{"formula": "monoclinic As2Te3", "xc": "r2SCAN+D4", "minimum splitting between the top two valence bands near the VBM [eV]": 0.20, "m_h* along the lightest direction [m₀]": 0.19, "maximum eigenvalue of the hole effective-mass tensor [m₀]": 2.55, "energy separation to the next band at the valence band maximum [eV]": 0.55, "averaged effective mass of the heavier carrier type (electron or hole) [m₀]": 0.36, "lab value": "hole mass 0.5 m_e"}
{"formula": "AgCuI2", "sg": "I-42d", "xc": "r2SCAN+D4", "minimum splitting between the top two valence bands near the VBM [eV]": 0.00, "m_h* along the lightest direction [m₀]": 0.95, "maximum eigenvalue of the hole effective-mass tensor [m₀]": 0.98, "energy separation to the next band at the valence band maximum [eV]": 0.02, "maximum electron or hole effective mass over all directions [m₀]": 0.98, "maximum DOS mass m_d* of the two carrier types [m₀]": 1.85}
{"formula": "AgHgSI", "sg": "Pmma", "xc": "r2SCAN+D4", "minimum splitting between the top two valence bands near the VBM [eV]": 0.00, "m_h* along the lightest direction [m₀]": 0.83, "maximum eigenvalue of the hole effective-mass tensor [m₀]": 5.59, "energy separation to the next band at the valence band maximum [eV]": 0.29}
{"formula": "BiSBr", "sg": "P3m1", "xc": "r2SCAN+D4", "minimum splitting between the top two valence bands near the VBM [eV]": 0.85, "m_h* along the lightest direction [m₀]": 1.17, "maximum eigenvalue of the hole effective-mass tensor [m₀]": 1.80, "energy separation to the next band at the valence band maximum [eV]": 1.19, "average in-plane hole effective mass [m₀]": 1.17}
{"formula": "Ge3Te2Se", "sg": "P3m1", "xc": "r2SCAN+D4", "minimum splitting between the top two valence bands near the VBM [eV]": 0.18, "m_h* along the lightest direction [m₀]": 0.43, "maximum eigenvalue of the hole effective-mass tensor [m₀]": 17.71, "energy separation to the next band at the valence band maximum [eV]": 0.30, "conduction-band complexity factor": 8.8}
{"formula": "zinc-blende GaP", "sg": "F-43m", "xc": "r2SCAN+D4", "minimum splitting between the top two valence bands near the VBM [eV]": 0.00, "m_h* along the lightest direction [m₀]": 0.40, "maximum eigenvalue of the hole effective-mass tensor [m₀]": 0.40, "energy separation to the next band at the valence band maximum [eV]": 0.00, "absolute CBM offset between spin channels [eV]": 0.00, "abs(E_v↑ − E_v↓) [eV]": 0.00, "lab value": "hole mass 0.5 m_e (mean value)"}
{"formula": "Zn2SeCl2", "sg": "I-4m2", "xc": "r2SCAN+D4", "minimum splitting between the top two valence bands near the VBM [eV]": 0.00, "m_h* along the lightest direction [m₀]": 0.60, "maximum eigenvalue of the hole effective-mass tensor [m₀]": 10.15, "energy separation to the next band at the valence band maximum [eV]": 0.00, "mean in-plane effective mass of electrons m_e* [m₀]": 0.28}
{"formula": "AgHg2AsI2", "sg": "I-42d", "xc": "r2SCAN+D4", "minimum splitting between the top two valence bands near the VBM [eV]": 0.49, "m_h* along the lightest direction [m₀]": 0.56, "maximum eigenvalue of the hole effective-mass tensor [m₀]": 1.25, "energy separation to the next band at the valence band maximum [eV]": 0.57}
{"formula": "Cs2NiVBr6", "sg": "Fm-3m", "xc": "r2SCAN+U+rVV10", "minimum splitting between the top two valence bands near the VBM [eV]": 0.00, "m_h* along the lightest direction [m₀]": 3.47, "maximum eigenvalue of the hole effective-mass tensor [m₀]": 3.47, "energy separation to the next band at the valence band maximum [eV]": 0.00}
{"formula": "Bi2CdS4", "sg": "C2/m", "xc": "r2SCAN+D4", "minimum splitting between the top two valence bands near the VBM [eV]": 0.05, "m_h* along the lightest direction [m₀]": 0.56, "maximum eigenvalue of the hole effective-mass tensor [m₀]": 3.71, "energy separation to the next band at the valence band maximum [eV]": 0.25, "maximum electron or hole effective mass over all directions [m₀]": 3.71}
{"formula": "ZrGeTe4", "sg": "Cmc21", "xc": "r2SCAN+D4", "minimum splitting between the top two valence bands near the VBM [eV]": 0.14, "m_h* along the lightest direction [m₀]": 0.32, "maximum eigenvalue of the hole effective-mass tensor [m₀]": 0.86, "energy separation to the next band at the valence band maximum [eV]": 0.24, "averaged effective mass of the heavier carrier type (electron or hole) [m₀]": 0.51, "electron–hole directional contrast": 3.6}
{"formula": "spinel HgCr2O4", "xc": "r2SCAN+U", "minimum splitting between the top two valence bands near the VBM [eV]": 0.00, "m_h* along the lightest direction [m₀]": 5.48, "maximum eigenvalue of the hole effective-mass tensor [m₀]": 5.48, "energy separation to the next band at the valence band maximum [eV]": 0.12, "absolute CBM offset between spin channels [eV]": 0.41, "abs(E_v↑ − E_v↓) [eV]": 0.90}